Simulation summary

compound	space group	system	method	remark	result
MnBa3Sb2O6	#164	under 3 GPa	r²SCAN+rVV10	-	density of states within about 0.4 eV of the Fermi level 0.174 states/eV per atom; spin polarisation near the Fermi level 25.28 %; largest spin moment on one atom 4.337 μB
NpLi3Se4	#69	-	PBEsol+U	-	density of states within about 0.4 eV of the Fermi level 0.373 states/eV per atom; spin polarisation near the Fermi level 34.75 %; largest spin moment on one atom 3.022 μB
Ta2Zr4SiC4	#12	under 4 GPa	optB88-vdW	-	density of states within about 0.4 eV of the Fermi level 0.333 states/eV per atom
CrTi2NbN4	Cm	spins 120° spiral	DFT-PBEsol	-	density of states within about 0.4 eV of the Fermi level 0.480 states/eV per atom; largest spin moment on one atom 1.835 μB; energy relative to the parallel start 81.91 meV per Cr atom
FeCo3Pd	P-1	P-1 order with 62% unlike pairs	DFT (r2SCAN)	-	density of states within about 0.4 eV of the Fermi level 0.795 states/eV per atom; spin polarisation near the Fermi level -68.59 %; largest spin moment on one atom 2.970 μB
HfMo3W2N6	P3m1	-	SG4	-	density of states within about 0.4 eV of the Fermi level 0.397 states/eV per atom
SnWMo2S8	#38	-	optB88-vdW	-	density of states within about 0.4 eV of the Fermi level 0.396 states/eV per atom
PdTcO4	#14	-	DFT (LDA)	-	density of states within about 0.4 eV of the Fermi level 0.539 states/eV per atom
EuCd2	Imma	-	PBEsol+SOC	-	density of states within about 0.4 eV of the Fermi level 1.914 states/eV per atom; largest spin moment on one atom 6.536 μB; largest orbital moment on one atom, in size 0.349 μB
Sn3In5AuPd3	#8	fixed Cu3AuIn5Sn3 cell	DFT (r2SCAN)	-	density of states within about 0.4 eV of the Fermi level 0.325 states/eV per atom
Zn7CuO8	P4/mmm	-	DFT (r2SCAN)	-	density of states within about 0.4 eV of the Fermi level 0.071 states/eV per atom; spin polarisation near the Fermi level -80.57 %; shear modulus (Hill average) 70.04 GPa; Young's modulus (Hill average) 187.6 GPa; elastic constant C11 251.9 GPa; elastic constant C12 159.6 GPa
Ta6O	#12	under 6 GPa	DFT-PBEsol	-	density of states within about 0.4 eV of the Fermi level 0.652 states/eV per atom
Al3Cu8CoTi4	#123	under 12 GPa	hybrid DFT (HSE06)	doubtful: the cell isn't fully relaxed	density of states within about 0.4 eV of the Fermi level 0.385 states/eV per atom; spin polarisation near the Fermi level 6.70 %; largest spin moment on one atom 2.244 μB
AlIrTcTa	#215	-	hybrid DFT (HSE06)	-	density of states within about 0.4 eV of the Fermi level 0.120 states/eV per atom
Fe8InGaAl6	Fmmm	no spin	BEEF-vdW	-	density of states within about 0.4 eV of the Fermi level 1.462 states/eV per atom
Ni5CoS8	#216	-	DFT (r2SCAN)	-	density of states within about 0.4 eV of the Fermi level 0.544 states/eV per atom
GaTi8C4	#87	-	DFT-PBEsol	-	density of states within about 0.4 eV of the Fermi level 0.609 states/eV per atom
In6Rh4Sc3Zr3	#38	under 16 GPa	WC	-	density of states within about 0.4 eV of the Fermi level 0.550 states/eV per atom
CmPd3	#221	uniaxially strained by +3% along [110]	rMS-RPBEl	-	density of states within about 0.4 eV of the Fermi level 0.654 states/eV per atom; largest spin moment on one atom 6.946 μB
La438	#139	under 6 GPa	DFT-PBEsol	-	density of states within about 0.4 eV of the Fermi level 0.299 states/eV per atom
Ta2Pt2SSe7	#156	-	optB88-vdW	-	density of states within about 0.4 eV of the Fermi level 0.346 states/eV per atom
niobium disulphide	#194	uniaxially strained by -3% along [11-20]	vdW-DF-cx	-	density of states within about 0.4 eV of the Fermi level 0.573 states/eV per atom
Zn12Fe	#204	-	r²SCAN+rVV10	-	density of states within about 0.4 eV of the Fermi level 0.334 states/eV per atom; spin polarisation near the Fermi level -5.95 %; largest spin moment on one atom 2.550 μB
Sn3Ag3Y3SrBa2	#44	-	DFT (LDA)	-	density of states within about 0.4 eV of the Fermi level 0.597 states/eV per atom